Simulation summary

The recoil ejection of Hf from the surface of initially bare monoclinic HfO2(-111), then modified (O replaced by S: 6.9 per nm²) (kick along the outward normal to the Hf atom, which has 5 Hf-S bonds to the surface and lies 1.21 Å below the highest atom, 1.31 nm² cell at 0 K, one trajectory after a recoil of 16.09 eV, the departing fragment being the kicked atoms with any ligands that hung on them, less any that have broken away) was studied in r2SCAN molecular dynamics, where its magnetic moment within the departing fragment's atomic spheres (at 13.99 fs) equals 0.00 μB, its magnetic moment within the departing fragment's atomic spheres (at 25.63 fs) equals 0.00 μB, its magnetic moment within the departing fragment's atomic spheres (at 40.42 fs) equals 0.00 μB, its magnetic moment within the departing fragment's atomic spheres (at 53.45 fs) equals 0.00 μB, its magnetic moment within the departing fragment's atomic spheres (at 70.38 fs) equals 0.00 μB and its magnetic moment within the departing fragment's atomic spheres (at 88.38 fs) equals 0.00 μB.

The recoil ejection of W from the surface of initially clean W(110) with 7.1 Cl atoms added per nm² (kick along the outward normal to the W atom, which has 10 W-W and 2 W-Cl bonds to the surface and lies 1.93 Å below the highest atom, 0.85 nm² cell at 0 K, one trajectory after a recoil of 13.18 eV, the departing fragment being the kicked atoms with any ligands that hung on them, less any that have broken away) was studied in r2SCAN molecular dynamics, where its magnetic moment within the departing fragment's atomic spheres (at 157.51 fs) equals 4.26 μB, its magnetic moment within the departing fragment's atomic spheres (at 202.17 fs) equals 4.05 μB, its magnetic moment within the departing fragment's atomic spheres (at 260.22 fs) equals 3.76 μB and its magnetic moment within the departing fragment's atomic spheres (at 367.31 fs) equals 3.96 μB.

Within r2SCAN molecular dynamics, the recoil ejection of SiBr3 from the surface of (100) silicon substrate, originally bare with buckled dimers in a p(2×2) pattern, that has taken up 13.5 × 10¹⁴ Br atoms cm⁻² (kick along the outward normal to the group SiBr3 as a whole, which has 1 Si-Si bond to the surface and whose Si lies 2.04 Å below the highest atom, 1.18 nm² cell at 0 K, one trajectory after a recoil of 2.562 eV, the departing fragment being the kicked atoms with any ligands that hung on them, less any that have broken away) is found to have a magnetic moment within the departing fragment's atomic spheres (at 739.12 fs) of 0.11 μB.